r²SCAN predicts that monoclinic Sc6Ta2C7 [C2/m, monoclinic] has an E_f of -0.66 eV per atom.
r²SCAN predicts that triclinic TlBiSi2O6 [P-1, triclinic] has a calculated density of 5.96 g/cm3 and an E_coh of 5.31 eV per atom.
r²SCAN gives monoclinic Li7Nb9O18 [Cm, monoclinic] (no spin) a cell volume per atom of 10.3 Å3/atom.
r²SCAN gives orthorhombic W3Se5S [Cmc21, orthorhombic] a net magnetization of 0.00 Bohr magnetons per atom.
GGA-PBEsol gives IrPd2BiSbTe [Pnma] an E_f of -0.28 eV per atom.
r²SCAN predicts that monoclinic ordered In0.5Al0.5F2 [Cc, monoclinic] has an E_f of -3.20 eV per atom.
r²SCAN predicts that tetragonal Pt2ZnAl(111) [P4/mmm, tetragonal] (remark: on (111), C next to Pt, O to Al and Zn) has a DFT-r2SCAN reaction barrier for CO2 dissociation from the adsorbed molecular precursor of 0.37 eV, an energy barrier for dissociating gaseous CO2 on the surface (r²SCAN) of 0.12 eV, a CO2 dissociated-state energy with the fragments next to each other (r2SCAN meta-GGA) of -0.16 eV and an energy of the CO2 dissociation transition state with the r2SCAN functional of 0.12 eV.
Experimentally, ZnO2 (Pa-3) has a formation enthalpy of -300 kJ/mol. r²SCAN predicts that orthorhombic ZnO2 (zinc peroxide) [Pnnm, orthorhombic] has an E_f of -0.87 eV per atom.